Crystal, Symmetry, System, Functional, Calculated energy gap [eV]
trigonal Co4NiCu(11-20) surface, #156, film 3.7 angstroms in thickness, vdW-DF, 0.00